amorphous In-Ga-Zn-O (In:Ga:Zn = 2:3:1), Ga atom (bonded to 4 O; 3.27 Å from the defect) at an O vacancy holding two H (charge 0; as two H on metals; the missing O was bonded to 1 In and 2 Ga; nearest metals In at 1.9 Å, Ga at 2.0 Å, Ga at 2.5 Å, Ga at 3.2 Å and Ga at 3.6 Å) by r²SCAN (remark: such values missed their lab check; a learned potential made the glass; includes a lasting rearrangement of the glass) => ⁷¹Ga quadrupole coupling C_Q (eQV_zz/h) 20.6 MHz, quadrupolar asymmetry 0.29
amorphous Ga-Zn oxide (Ga:Zn = 2:1), Ga atom (bonded to 4 O; 3.76 Å from the defect) at interstitial H (charge +1; as a hydroxyl; nearest metals Ga at 2.3 Å, Ga at 2.4 Å, Ga at 2.6 Å, Ga at 3.3 Å and Ga at 3.3 Å) by LAK on r2SCAN geometries (remark: such values missed their lab check; a learned potential made the glass; the sign means little, as η is near 1) => ⁷¹Ga quadrupole coupling C_Q (eQV_zz/h) -16.7 MHz
amorphous In-Ga-Zn-O (In:Ga:Zn = 1:4:1), Ga atom (bonded to 5 O; 3.96 Å from the defect) at an O vacancy (charge +2; the missing O was bonded to 3 Ga; nearest metals Ga at 1.6 Å, Ga at 2.3 Å, Ga at 3.0 Å, Ga at 3.2 Å and Ga at 3.3 Å) by HSE06 on r2SCAN geometries (remark: such values missed their lab check; a learned potential made the glass; includes a lasting rearrangement of the glass) => ⁷¹Ga quadrupole coupling C_Q (eQV_zz/h) -22.5 MHz
amorphous Ga-Zn oxide (Ga:Zn = 5:1), Ga atom (bonded to 4 O; 3.76 Å from the defect) at an O vacancy with two H 2.7 and 4.2 Å away (charge +2; as one H on metal and a hydroxyl; the missing O was bonded to 3 Ga; the metals nearest to the vacant site are Ga at 2.0 Å, Ga at 2.1 Å, Ga at 2.4 Å, Ga at 2.8 Å and Ga at 3.4 Å) by HSE06 on r2SCAN geometries (remark: such values missed their lab check; a learned potential made the glass) => ⁷¹Ga quadrupole coupling C_Q (eQV_zz/h) -9.1 MHz
amorphous In-Ga-Zn oxide (In:Ga:Zn = 3:2:1), Ga atom (bonded to 4 O at 1.83 to 1.90 Å), defect-free, quenched sample 4 by LAK on r2SCAN geometries (remark: such values missed their lab check; a learned potential made the glass) => ⁷¹Ga quadrupole coupling C_Q (eQV_zz/h) 16.2 MHz
amorphous Ga₂O₃, Ga atom (bonded to 5 O; 3.68 Å from the defect) at an O vacancy with one H 2.1 Å away (charge -1; as H on metal; the missing O was bonded to 3 Ga; the metals nearest to the vacant site are Ga at 1.4 Å, Ga at 1.6 Å, Ga at 2.2 Å, Ga at 3.2 Å and Ga at 3.6 Å) by LAK on r2SCAN geometries (remark: such values missed their lab check; a learned potential made the glass; metals trap two of the electrons) => ⁷¹Ga quadrupole coupling C_Q (eQV_zz/h) 11.4 MHz
non-crystalline In-Ga oxide of metal composition In:Ga = 2:1, Ga atom (bonded to 6 O; 3.74 Å from the defect) at an O vacancy holding two H (charge +2; as one H on metal and a hydroxyl; the missing O was bonded to 2 In and 2 Ga; nearest metals Ga at 1.9 Å, In at 2.2 Å, In at 2.3 Å, Ga at 3.3 Å and Ga at 3.5 Å) by LAK on r2SCAN geometries (remark: such values missed their lab check; a learned potential made the glass) => ⁷¹Ga quadrupole coupling C_Q (eQV_zz/h) -20.5 MHz
non-crystalline Ga-Zn oxide of metal composition Ga:Zn = 1:1, Ga atom (bonded to 4 O; 3.52 Å from the defect) at an O vacancy with one H 2.5 Å away (charge -1; as H on metal; the missing O was bonded to 1 Ga and 2 Zn; the metals nearest to the vacant site are Ga at 1.6 Å, Zn at 1.7 Å, Zn at 2.2 Å, Ga at 2.9 Å and Ga at 3.3 Å) by HSE06 on r2SCAN geometries (remark: such values missed their lab check; a learned potential made the glass; metals trap two of the electrons) => ⁷¹Ga quadrupole coupling C_Q (eQV_zz/h) 14.2 MHz
non-crystalline In-Ga oxide of metal composition In:Ga = 1:2, Ga atom (bonded to 4 O; to 5 O without the defect; 2.19 Å from the defect) at an O vacancy holding one H (charge +1; as H on metal; the missing O was bonded to 3 Ga; nearest metals Ga at 1.7 Å, Ga at 1.9 Å, Ga at 2.2 Å, In at 3.2 Å and Ga at 3.7 Å) by r²SCAN (remark: such values missed their lab check; a learned potential made the glass; includes a lasting rearrangement of the glass) => ⁷¹Ga quadrupole coupling C_Q (eQV_zz/h) -17.0 MHz, quadrupolar asymmetry 0.54
amorphous In-Ga-Zn-O (In:Ga:Zn = 1:3:6), Ga atom (with a share of the trapped electrons; neighbours O at 1.91, 1.92 and 1.96 Å; nearest metal Zn at 2.49 Å; 1.54 Å from the defect) at an O vacancy with one H 2.9 Å away (charge -1; as H on metal; the missing O was bonded to 1 Ga and 2 Zn; the metals nearest to the vacant site are Ga at 1.5 Å, Zn at 1.7 Å, Zn at 1.8 Å, Zn at 2.7 Å and Ga at 3.3 Å) by LAK on r2SCAN geometries (remark: such values missed their lab check; a learned potential made the glass; metals trap two of the electrons, and in HSE06 such forms are almost never as stable as charge +1) => ⁷¹Ga quadrupole coupling C_Q (eQV_zz/h) -24.3 MHz, quadrupolar asymmetry 0.36
amorphous In-Ga-Zn-O (In:Ga:Zn = 3:1:2), Ga atom (bonded to 4 O; to 5 O without the defect; 2.14 Å from the defect) at an O vacancy (charge +2; the missing O was bonded to 2 In, 1 Ga and 1 Zn; nearest metals In at 2.0 Å, Ga at 2.1 Å, In at 2.6 Å, Zn at 2.8 Å and Zn at 3.2 Å) by LAK on r2SCAN geometries (remark: such values missed their lab check; a learned potential made the glass; includes a lasting rearrangement of the glass) => ⁷¹Ga quadrupole coupling C_Q (eQV_zz/h) 20.3 MHz
non-crystalline In-Ga oxide of metal composition In:Ga = 1:5, Ga atom (bonded to 5 O at 1.86 to 2.17 Å), sample 4, generated by quenching, no defect introduced by LAK on r2SCAN geometries (remark: such values missed their lab check; a learned potential made the glass) => ⁷¹Ga quadrupole coupling C_Q (eQV_zz/h) 34.6 MHz
amorphous In-Ga-Zn oxide (In:Ga:Zn = 1:2:1), Ga atom (bonded to 6 O; to 5 O without the defect; 3.67 Å from the defect) at an O vacancy with one H 2.4 Å away (charge -1; as H on metal; the missing O was bonded to 3 Ga; the metals nearest to the vacant site are Ga at 1.4 Å, Zn at 2.0 Å, Ga at 2.3 Å, Zn at 3.0 Å and Ga at 3.2 Å) by r²SCAN (remark: such values missed their lab check; a learned potential made the glass; metals trap two of the electrons, and in HSE06 such forms are almost never as stable as charge +1) => ⁷¹Ga quadrupole coupling C_Q (eQV_zz/h) 16.1 MHz, quadrupolar asymmetry 0.46
amorphous In-Ga-Zn-O (In:Ga:Zn = 1:1:4), Ga atom (bonded to 4 O and 1 H; to 5 O without the defect; 1.85 Å from the defect) at an O vacancy with one H 3.8 Å away (charge -1; as H on metal; the missing O was bonded to 1 In, 1 Ga and 2 Zn; the metals nearest to the vacant site are Zn at 1.6 Å, In at 1.6 Å, Zn at 2.1 Å, Zn at 2.4 Å and Ga at 2.9 Å) by r²SCAN (remark: such values missed their lab check; a learned potential made the glass; it may ionize in a larger cell; metals trap two of the electrons, and in HSE06 such forms are almost never as stable as charge +1) => ⁷¹Ga quadrupole coupling C_Q (eQV_zz/h) -18.2 MHz, quadrupolar asymmetry 0.33
non-crystalline In-Ga oxide of metal composition In:Ga = 1:1, Ga atom (bonded to 4 O at 1.84 to 1.92 Å), sample 7, generated by quenching, no defect introduced by r2SCAN with semicore states (remark: such values missed their lab check; a learned potential made the glass) => ⁷¹Ga quadrupole coupling C_Q (eQV_zz/h) -21.5 MHz
low-density amorphous InGaZnO₄ (5.53 g/cm³), Ga atom (bonded to 4 O; 3.54 Å from the defect) at an O vacancy with one H 2.6 Å away (charge -1; as H on metal; the missing O was bonded to 2 In and 1 Zn; the metals nearest to the vacant site are In at 1.5 Å, In at 1.9 Å, Zn at 3.3 Å, Zn at 3.4 Å and Zn at 3.5 Å) by r²SCAN (remark: such values missed their lab check; a learned potential made the glass; the structure isn't a minimum in HSE06; metals trap two of the electrons, and in HSE06 such forms are almost never as stable as charge +1) => ⁷¹Ga quadrupole coupling C_Q (eQV_zz/h) 13.8 MHz, quadrupolar asymmetry 0.84
amorphous In-Ga-Zn oxide (In:Ga:Zn = 5:1:6), Ga atom (bonded to 4 O; 3.93 Å from the defect) at an O vacancy with one H 3.3 Å away (charge -1; as H on metal; the missing O was bonded to 2 In and 2 Zn; the metals nearest to the vacant site are In at 1.6 Å, Zn at 1.8 Å, Zn at 2.0 Å, Zn at 2.3 Å and Zn at 3.6 Å) by LAK on r2SCAN geometries (remark: such values missed their lab check; a learned potential made the glass; it may ionize in a larger cell; metals trap two of the electrons, and in HSE06 such forms are almost never as stable as charge +1) => ⁷¹Ga quadrupole coupling C_Q (eQV_zz/h) -17.0 MHz
amorphous In-Ga-Zn-O (In:Ga:Zn = 1:1:2), Ga atom (bonded to 4 O; 3.24 Å from the defect) at interstitial H (charge -1; as a hydroxyl; nearest metals Zn at 2.4 Å, Zn at 2.4 Å, Zn at 2.5 Å, Zn at 2.8 Å and In at 2.9 Å) by LAK on r2SCAN geometries (remark: such values missed their lab check; a learned potential made the glass; it may ionize in a larger cell; metals trap two of the electrons, and in HSE06 such forms are almost never as stable as charge +1; includes a lasting rearrangement of the glass) => ⁷¹Ga quadrupole coupling C_Q (eQV_zz/h) 9.2 MHz
amorphous In-Ga-Zn-O (In:Ga:Zn = 1:3:2), Ga atom (bonded to 4 O; 3.10 Å from the defect) at an O vacancy (charge +2; the missing O was bonded to 2 Ga; nearest metals Ga at 1.6 Å, Ga at 2.7 Å, Zn at 2.8 Å, Ga at 3.1 Å and In at 3.5 Å) by HSE06 on r2SCAN geometries (remark: such values missed their lab check; a learned potential made the glass; includes a lasting rearrangement of the glass; the sign means little, as η is near 1) => ⁷¹Ga quadrupole coupling C_Q (eQV_zz/h) -13.1 MHz
non-crystalline Ga-Zn oxide of metal composition Ga:Zn = 1:5, Ga atom (bonded to 4 O; 3.09 Å from the defect) at interstitial H (charge -1; as H on metal; nearest metals Zn at 1.6 Å, Ga at 1.7 Å, Ga at 3.1 Å, Zn at 3.2 Å and Zn at 3.4 Å) by LAK on r2SCAN geometries (remark: such values missed their lab check; a learned potential made the glass; usually not the lowest form at this charge) => ⁷¹Ga quadrupole coupling C_Q (eQV_zz/h) 24.1 MHz
amorphous In-Ga-Zn-O (In:Ga:Zn = 2:1:2), Ga atom (bonded to 4 O; 3.75 Å from the defect) at an O vacancy holding one H (charge -1; as H on metal; the missing O was bonded to 1 In, 1 Ga and 1 Zn; nearest metals Ga at 1.5 Å, Zn at 1.9 Å, In at 2.0 Å, Zn at 3.4 Å and Zn at 3.7 Å) by HSE06 on r2SCAN geometries (remark: such values missed their lab check; a learned potential made the glass; it may ionize in a larger cell; metals trap two of the electrons, and in HSE06 such forms are almost never as stable as charge +1) => ⁷¹Ga quadrupole coupling C_Q (eQV_zz/h) -21.1 MHz